{"formula": "monoclinic ZrO2", "sg": "P21/c", "case": "(010) surface, 7.8 Å film", "xc": "r2SCAN+rVV10", "VBM depth below vacuum [eV]": 3.84}
{"formula": "sodium magnesium fluoride", "sg": "Pnma", "case": "(001) face, 8.0 Å film", "xc": "HSE06@PBE", "VBM depth below vacuum [eV]": 9.80}
{"formula": "VTa2C3", "sg": "I4/mmm", "case": "v_C× center (next to 5 Ta and 1 V), 30-atom cell", "xc": "r2SCAN", "average outward displacement of the defect's nearest neighbors [angstrom]": 0.076, "maximum host-atom displacement [angstrom]": 0.167}
{"formula": "NiMoWTi", "sg": "F-43m", "case": "(110) face, 6.6 Å film", "xc": "PBE", "average nearest-neighbor distance ⟨dNN⟩ [angstrom]": 2.596, "slab thickness between the outermost nuclei [angstrom]": 4.452, "smallest interatomic separation [angstrom]": 2.555}
{"formula": "titanium diselenide", "case": "V_Ti× center in a sheet, 36-atom cell", "xc": "PBEsol", "remark": "doubtful", "workfunction [eV]": 5.79}
{"formula": "Bi4Sb2Te9", "sg": "C2/m", "case": "sheet, 1 layer", "xc": "HSE06@PBE", "conduction band minimum below the vacuum level [eV]": 4.07}
{"formula": "InGaBi2", "case": "(001) film, about 15 Å thick", "xc": "PBEsol", "workfunction [eV]": 4.42}
{"formula": "GaInSe2", "sg": "R3m", "case": "V_Ga× center, 28-atom cell", "xc": "PBE+D3(BJ)", "calculated max. energy gap near EF [eV]": 0.739, "calculated energy gap between occupied and unoccupied states [eV]": 0.000}